First-principles data

| crystal | symmetry | system | functional | remark | result |
|---|---|---|---|---|---|
| tetragonal Ba₂O₆TiZr | P4/mmm, tetragonal | +3% (001) biaxial strain | DFT (PBE) | - | harmonic mean of the directional hole effective masses 1.241 m_e |
| monoclinic MgO₆Zn₅ | Cm, monoclinic | -2.25% (001) biaxial strain, out-of-plane dimension fixed | DFT (PBE) | - | harmonic mean of the directional hole effective masses 0.620 m_e; average of the two in-plane principal stresses (tension taken as positive) -6.875 GPa |
| Bi₃S₃SbTe₃ | - | sheet, biaxial in-plane strain ε = +1% | PBE+D3 | doubtful | harmonic mean of the directional hole effective masses 1.169 m_e |
| orthorhombic LaNO₂Ti | Pmma, orthorhombic | lattice parameters set to LaZrNO₂ values | DFT (PBEsol) | doubtful | harmonic mean of the directional hole effective masses 0.433 m_e |